First-principles data

Y3Pd2Si3 (Cmcm), holes by HSE06 + SOC => thermopower at 600 K for a doping level of 1e+21 cm⁻³ 7 μV K⁻¹
Ba3SrSn2 (Ibam), holes by r2SCAN + SOC (remark: The undoped crystal's own electrons and holes change the coefficient by 10 μV/K or more up to 10¹⁸ per cm³ at 300 K, up to 10¹⁹ at 600 K and up to 10²⁰ at 900 K, and the second set's often at heavier doping and lower temperature too. Those values hang on the gap, and on giving electrons and holes the same relaxation time. r2SCAN usually makes a gap too narrow) => thermopower at 600 K for a doping level of 1e+18 cm⁻³ 4 μV K⁻¹
Ga2S3 (R-3m), holes by HSE06 + SOC => thermopower at 600 K for a doping level of 1e+18 cm⁻³ 755 μV K⁻¹, thermopower at 600 K for a doping level of 1e+19 cm⁻³ 557 μV K⁻¹, thermopower at 600 K for a doping level of 1e+20 cm⁻³ 360 μV K⁻¹, thermopower at 600 K for a doping level of 1e+21 cm⁻³ 176 μV K⁻¹
Ge3As2Se6 (R-3m), electrons by HSE06 + SOC => thermopower at 600 K for a doping level of 1e+21 cm⁻³ -90 μV K⁻¹
MoNiP8 (P-31c), electrons by r2SCAN + SOC (remark: The undoped crystal's own electrons and holes change the coefficient by 10 μV/K or more up to 10²⁰ per cm³ at 300 K, up to 10²¹ at 600 K and up to 10²¹ at 900 K, and the second set's often at heavier doping and lower temperature too. Those values, of which some even have their sign reversed, hang on the overlap, and on giving electrons and holes the same relaxation time. r2SCAN can close a real gap) => thermopower at 600 K for a doping level of 1e+18 cm⁻³ 8 μV K⁻¹, thermopower at 600 K for a doping level of 1e+19 cm⁻³ 7 μV K⁻¹, thermopower at 600 K for a doping level of 1e+20 cm⁻³ 0 μV K⁻¹
BiScTe3 (R3m), electrons by r2SCAN + SOC (remark: The undoped crystal's own electrons and holes change the coefficient by 10 μV/K or more up to 10¹⁹ per cm³ at 300 K, up to 10¹⁹ at 600 K and up to 10²⁰ at 900 K, and the second set's often at heavier doping and lower temperature too. Those values, of which some even have their sign reversed, hang on the gap, and on giving electrons and holes the same relaxation time. r2SCAN usually makes a gap too narrow. HSE06 gives these bands a gap of 0.02 eV) => thermopower at 600 K for a doping level of 1e+18 cm⁻³ 6 μV K⁻¹
CdPd3O4 (Pm-3n), electrons by HSE06 + SOC => thermopower at 600 K for a doping level of 1e+18 cm⁻³ -139 μV K⁻¹, thermopower at 600 K for a doping level of 1e+19 cm⁻³ -249 μV K⁻¹, thermopower at 600 K for a doping level of 1e+20 cm⁻³ -126 μV K⁻¹
Y6NiBr10 (P-1), holes by r2SCAN + SOC (remark: The undoped crystal's own electrons and holes change the coefficient by 10 μV/K or more up to 10¹⁹ per cm³ at 600 K and up to 10²⁰ at 900 K, and the second set's often at heavier doping and lower temperature too. Those values, of which some even have their sign reversed, hang on the gap, and on giving electrons and holes the same relaxation time. r2SCAN usually makes a gap too narrow. HSE06 gives these bands a gap of 0.86 eV) => thermopower at 600 K for a doping level of 1e+18 cm⁻³ 18 μV K⁻¹
Cu2Te2Se5 (C2/m), holes by r2SCAN + SOC (remark: The undoped crystal's own electrons and holes change the coefficient by 10 μV/K or more up to 10²¹ per cm³ at 300 K, up to 10²¹ at 600 K and up to 10²¹ at 900 K, and the second set's often at heavier doping and lower temperature too. Those values hang on the overlap, and on giving electrons and holes the same relaxation time. r2SCAN can close a real gap) => thermopower at 600 K for a doping level of 1e+18 cm⁻³ 13 μV K⁻¹, thermopower at 600 K for a doping level of 1e+19 cm⁻³ 14 μV K⁻¹
AuSb2S2 (P21/m), holes by HSE06 + SOC => thermopower at 600 K for a doping level of 1e+18 cm⁻³ 4 μV K⁻¹, thermopower at 600 K for a doping level of 1e+19 cm⁻³ 4 μV K⁻¹, thermopower at 600 K for a doping level of 1e+20 cm⁻³ 4 μV K⁻¹
SrCu2O2 (I41/amd), electrons by HSE06 + SOC => thermopower at 600 K for a doping level of 1e+18 cm⁻³ -495 μV K⁻¹, thermopower at 600 K for a doping level of 1e+19 cm⁻³ -304 μV K⁻¹, thermopower at 600 K for a doping level of 1e+20 cm⁻³ -159 μV K⁻¹, thermopower at 600 K for a doping level of 1e+21 cm⁻³ -87 μV K⁻¹
TiCoRuAl (F-43m), holes by HSE06 + SOC => thermopower at 600 K for a doping level of 1e+18 cm⁻³ 578 μV K⁻¹, thermopower at 600 K for a doping level of 1e+19 cm⁻³ 388 μV K⁻¹, thermopower at 600 K for a doping level of 1e+20 cm⁻³ 202 μV K⁻¹, thermopower at 600 K for a doping level of 1e+21 cm⁻³ 70 μV K⁻¹
Mg2Ir5B2As (P4/mbm), holes by r2SCAN + SOC (remark: The undoped crystal's own electrons and holes change the coefficient by 10 μV/K or more up to 10²¹ per cm³ at 300 K, up to 10²¹ at 600 K and up to 10²¹ at 900 K, and the second set's often at heavier doping and lower temperature too. Those values, of which some even have their sign reversed, hang on the overlap, and on giving electrons and holes the same relaxation time. r2SCAN can close a real gap) => thermopower at 600 K for a doping level of 1e+20 cm⁻³ -5 μV K⁻¹
monoclinic silver antimony sulfide (C2/c), electrons by r2SCAN + SOC => thermopower at 600 K for a doping level of 1e+18 cm⁻³ -613 μV K⁻¹, thermopower at 600 K for a doping level of 1e+19 cm⁻³ -415 μV K⁻¹, thermopower at 600 K for a doping level of 1e+20 cm⁻³ -222 μV K⁻¹, thermopower at 600 K for a doping level of 1e+21 cm⁻³ -62 μV K⁻¹
Zn2Ti3O8 (P4332), electrons by HSE06 + SOC => thermopower at 600 K for a doping level of 1e+21 cm⁻³ -58 μV K⁻¹
Bi4GeTe7 (P-3m1), electrons by r2SCAN + SOC (remark: The undoped crystal's own electrons and holes change the coefficient by 10 μV/K or more up to 10¹⁹ per cm³ at 300 K, up to 10¹⁹ at 600 K and up to 10²⁰ at 900 K, and the second set's often at heavier doping and lower temperature too. Those values, of which some even have their sign reversed, hang on the gap, and on giving electrons and holes the same relaxation time. r2SCAN can close a real gap. HSE06 gives these bands a gap of 0.01 eV) => thermopower at 600 K for a doping level of 1e+18 cm⁻³ 20 μV K⁻¹